{"compound": "Ge₃Si₂", "space_group": "Cm", "system": "substitutional Sn on the Ge site (site 6 of 6), substituted fraction x = 1/18", "method": "DFT (PBEsol)", "lattice parameter a [Å]": 6.874, "b [Å]": 3.971, "c-axis length [Å]": 16.33, "average bond length at the dopant site (4 nearest neighbors) [Å]": 2.553, "change in cell volume per atom [%]": 1.559}
{"compound": "L10 MnGa(110) slab", "system": "3.8 Å thick film", "method": "DFT (PBE)", "total magnetic moment per atom [μ_B/atom]": 1.7}